Simulation summary

DFT-r2SCAN gives a Zn atom (neighbours O at 1.96, 2.04, 2.08 and 2.09 Å; H at 1.73 Å; nearest metal Zn at 2.60 Å; 1.73 Å from the defect) at interstitial H (charge -1; as H on metal; nearest metals Zn at 1.7 Å, Zn at 1.7 Å, Zn at 1.8 Å, Zn at 2.8 Å and In at 3.2 Å) in amorphous In-Zn oxide (In:Zn = 1:2) (remark: such values missed their lab check; a learned potential made the glass; it may ionize in a larger cell; usually not the lowest form at this charge) a C_Q (e²qQ/h) of ⁶⁷Zn of 18.4 MHz and an asymmetry parameter η of the electric field gradient tensor of 0.82. optB86b-vdW on r2SCAN geometries gives interstitial Au in Ti5Si3 (P63/mcm) (remark: not checked against measurements; it pushes an atom of Si off its site) an Au defect formation energy (reference: elemental bulk Au) of 1.09 eV. one-shot HSE06 on r2SCAN+rVV10 orbitals and geometries predicts that a free-standing (001) slab of tetragonal (P42/nmc) ZrO2 with 6 cation layers (Miller indices referred to a 3.6 × 3.6 × 5.2 Å cell, 2 HF adsorbed per 26 Å² surface cell on each side) (remark: not checked against measurements; it may have no barrier to the lower form; sensitive to the arrangement of H; only metastable; the k-mesh can miss a band edge) has an ionisation energy I (mean of top and bottom faces) of 8.48 eV, an electron affinity averaged over both surfaces of 2.77 eV and a computed VBM–CBM gap (counting any surface states) of 5.70 eV. RPBE//r2SCAN+rVV10 gives the reaction Si-H* + GaMe3 → Si-GaMe2* + CH4 (ligand exchange on a hydrogen-ended surface) on Si0.5Ge0.5(100)-(2×1) slab whose dimer atoms each carry one H (1.22 nm² simulation cell) (remark: not checked against measurements; one random arrangement of the alloy) a surface reaction barrier from the adsorbed reactant, E_act of 1.14 eV, an ETS − E(separated reactants) of 1.50 eV, a reverse barrier height with respect to the products in their adsorbed state of 1.99 eV and an energetic span δE, max(Ej − Ei) with state j after state i, desorption included of 1.50 eV. PBE0-D3(BJ) on r2SCAN+rVV10 geometries gives one Kr atom in SiN:H (amorphous, H content 20 at.%, model Si44N62H26) (most stable site in a single supercell, center 3.13 Å from the nearest unperturbed host atom, shortest guest–host distance d(Kr–H) = 3.13 Å) (remark: not checked against measurements; the glass is a bond-switching model) a solution energy (relative to the free gas, negative if bound) of -0.41 eV. RPBE//rev-vdW-DF2 predicts that the reaction Rh(C2H4)2(Cp)* + O* → Rh(cyclo[CCHCHCHCH])(C2H4)2* + OH* on Rh(211) (remark: this method puts whole depositions too far uphill) has a reaction energy with each species adsorbed separately of -1.57 eV. DFT-r2SCAN predicts that a vacancy of O in wurtzite ZnO (P63mc) (net spin 1 μB at charge +1 and 0 μB at charge 0) (remark: one charge is never the lowest (negative U)) has an offset ΔQ of the potential energy curve minima for charge states +1 and 0 of 5.53 amu^½ Å and a maximum ionic displacement between the +1 and 0 charge states of 0.36 Å. r2SCAN ΔSCF predicts that a Ga atom (with a share of the trapped electrons; neighbours O at 1.86, 1.87 and 1.91 Å; nearest metal Zn at 2.70 Å; 1.61 Å from the defect) at an O vacancy (charge 0; the missing O was bonded to 2 Ga and 1 Zn; nearest metals Zn at 1.6 Å, Ga at 1.6 Å, Ga at 1.6 Å, Ga at 3.1 Å and Ga at 3.3 Å) in non-crystalline In–Ga–Zn oxide with [In]:[Ga]:[Zn] = 1:2:1 (remark: not checked against measurements; a learned potential made the glass) has a ΔBE(Ga 2p) relative to the Ga mean in the defect-free film of 0.04 eV. harmonic transition-state theory on rev-vdW-DF2 predicts that the elementary step SiI3OH* + * → SiI3* + OH* on tetragonal MoSi2(112) with Si termination (remark: this method missed its lab check on barriers; only an estimate, as no saddle converged; further bonds break past the saddle) has a log10 of the forward rate constant in s⁻¹ at 200 °C of 12.2, a log10 of the forward rate constant in s⁻¹ at 300 °C of 12.3, a log10 of the forward rate constant in s⁻¹ at 400 °C of 12.5, a lg(k_rev/s⁻¹) at 300 °C, site-normalised, unit coverages of 0.9 and a log10 of the reactive sticking probability at 300 °C of 0.0. rev-vdW-DF2//r2SCAN+rVV10 gives the reaction SiMe2Cl2 → SiMe2Cl* + Cl* (SiMe2Cl2 = dichlorodimethylsilane) on amorphous Al2O3 with 7.2 OH per nm² (1.11 nm² cell) (remark: not checked against measurements; a product has no bond to the surface, and might desorb; one patch of a glass that a learned potential made; the slab has a lower form) a ΔE_rxn (separated reactants → adsorbed products, surface annealed) of -1.21 eV. DFT-PBEsol predicts that HfO2 (polar orthorhombic Pca2₁) doped with Cd on 3.12% of the cation sublattice and charge-balanced by vacancies on 1.56% of O sites (zero stress, single Hf31CdO63 SQS, single domain, axis 1 ∥ long axis, axis 3 ∥ P (fluorite reference)) (remark: not checked against measurements) has an e33 of -1.19 C/m2, an e31 of -1.36 C/m2, an e32 of -1.37 C/m2, an e15 of -0.18 C/m2 and an e24 of 0.62 C/m2. PBEsol ΔSCF on HSE06 geometries gives an O atom (bonded to 2 Si at 1.61 to 1.64 Å with an angle of 152°; 2.0 Å from the defect's centre; 5.5 Å into the amorphous SiO2 from the interface) at a Si dangling bond (backed by three O) with added F (charge 0; 5.6 Å into the amorphous SiO2 from the interface) in a stack of nitrided SiO2 on Si(001) (remark: atoms' shifts narrowly missed their lab check; one small model of the interface) an EB − ⟨EB⟩ for O 1s (average taken inside the amorphous SiO2 without the defect) of 0.29 eV, a ΔE_init(O 1s) relative to the mean binding energy inside defect-free a-SiO2 of 0.24 eV and an O 1s binding energy shift arising from final-state effects, relative to the average line inside the amorphous SiO2 in the absence of the defect of 0.05 eV. ωB97M-V//ωB97X-D3(BJ) gives the reactant complex of the gas-phase reaction Hf(CH3O)(MeCp)2(CH3) + C6H5OH → Hf(OC6H5)(CH3O)(MeCp)(CH3) + MeCpH (singlet; second reactant: a molecular model of a phenolic hydroxyl; surface modeled: an oxidised carbon mask, or a resist; MeCpH: 1-methylcyclopentadiene) (remark: not checked against measurements) an enthalpy relative to the separated reactants at 298 K of -42.2 kJ mol⁻¹. ωB97X-D3(BJ) predicts that gaseous SiBr⁺ (singlet, cation of: bromosilylidyne radical) has a Si–Br interatomic distance of 2.096 Å. rev-vdW-DF2 predicts that an adlayer of CH3O on Si-terminated NbSi2(10-12) (1.53 nm² cell) (remark: not checked against measurements; the surface itself rearranges; may be far too high, as forms that rebuild the surface were set aside) has a ΔEf per adsorbate at θ = 12.4 nm⁻² (ref. CH4(g), H2O(g), H2(g)) of 0.58 eV and a ΔEf per adsorbate at θ = 13.0 nm⁻² (ref. CH4(g), H2O(g), H2(g)) of 0.68 eV. PBE0-D3(BJ)/SMD//B3LYP-D4 gives the oxidation of the Si–Ge bond in Si(OSiH3)2(GeH3)-GeH3 (a cluster model of SiGe beneath its native oxide) by HO2⁻ in aqueous solution (microsolvated by 3 additional H2O, c(etchant) = 1 mol/L, oxidation in multiple steps) (remark: this method missed its lab check; no saddle was found, so a constrained structure stands in for it) an activation free energy from the separated reactants to the first transition state (Si–O bond formation) at 25 °C of 37.0 kJ mol⁻¹. r2SCAN+rVV10 predicts that the etch step (*Si)3Si• + CF4(g) → (*Si)3SiF + CF3(g) (the dangling bond taking F from CF4) on Si(111), with one H on each top Si atom (1.15 nm² cell) (remark: this method missed its lab check on barriers; semilocal DFT tends to lower or remove radicals' barriers) has an E(TS) − E(adsorbed reactants) of 1.26 eV, an energy of the transition state with respect to the infinitely separated reactants of 1.13 eV, an energy barrier for the back reaction from the adsorbed product complex of 1.61 eV and a maximum energy increase from any state to any later state along the reaction path, counting desorption of 1.26 eV. RPBE-D3(0) on r2SCAN+rVV10 geometries gives one H2 molecule on free-standing monolayer h-BN with a single N vacancy (the relaxed defect's two sides differ, and one is called the upper, in its physisorption well on the upper side) (remark: the molecule can also react with the sheet) a total magnetic moment of 1 Bohr magnetons. r2SCAN+rVV10 gives calcium- and tantalum-codoped wurtzite AlN, with 16.7% and 8.33% of cation sites occupied, respectively (unstressed, one Al36Ca8Ta4N48 SQS, uniform polarity inversion across the flat-layer hexagonal state) (remark: not checked against measurements) an activation barrier for ferroelectric switching of 205.3 meV per formula unit, a ΔE between final and initial polarization states, E_final − E_initial, with dopants kept on their original sites of 19.9 meV per formula unit and a Ps along c (ΔP/2) of 122.5 μC/cm². rev-vdW-DF2 gives the surface step SiHOC(CH3)(CHC(CH3)(O))* → SiOC(CH3)(CHC(CH3)(O))* + H* on the Ru(0001) surface a breaking Si-H bond distance at the TS of 2.08 Å, an absolute value of the transition-state imaginary frequency, frozen slab of 340 cm-1, a transition-state net Bader charge of the adsorbate of -0.42 e and a ΔZPE‡ (forward) of -0.07 eV. a collision-limit estimate on ωB97M(2)//PBE0-D3(BJ) predicts that the gas-phase reaction Ga(NCO)3 → Ga(NCO)2 + NCO (remark: not checked against measurements) has a log₁₀ of the upper-bound high-pressure-limit rate coefficient in s⁻¹ at 200 °C of -27.2, a log₁₀ of the upper-bound high-pressure-limit rate coefficient in s⁻¹ at 300 °C of -19.1 and a log₁₀ of the upper-bound high-pressure-limit rate coefficient in s⁻¹ at 400 °C of -13.5. RPBE on r2SCAN geometries predicts that glide on (111) with slip vector 1/6[11-2] in Au1 Cu1 (P4/mmm) (remark: not checked against measurements; the energy rises all the way to the end) has a γus (normal relaxation only) of 175 mJ/m². LAK on r2SCAN geometries gives a Ga atom (bonded to 4 O; 2.39 Å from the defect) at interstitial H (charge -1; as a hydroxyl; nearest metals Ga at 2.4 Å, Zn at 2.5 Å, Zn at 2.5 Å, Zn at 2.6 Å and Zn at 3.0 Å) in amorphous Ga-Zn oxide (Ga:Zn = 1:5) (remark: such values missed their lab check; a learned potential made the glass; it may ionize in a larger cell; metals trap two of the electrons, and in HSE06 such forms are almost never as stable as charge +1; includes a lasting rearrangement of the glass) a NQCC C_Q for Ga-71 of -19.4 MHz. ωB97M-V//ωB97X-D3(BJ) predicts that the bimolecular gas-phase addition step NH3 + MoO2Cl2 → MoO(NH2)(OH)Cl2 has an Eckart tunneling correction factor for the highest transition state at 100 °C of 2.9, an Eckart tunneling correction factor for the highest transition state at 200 °C of 1.9, an Eckart tunneling correction factor for the highest transition state at 300 °C of 1.5 and an Eckart tunneling correction factor for the highest transition state at 400 °C of 1.3.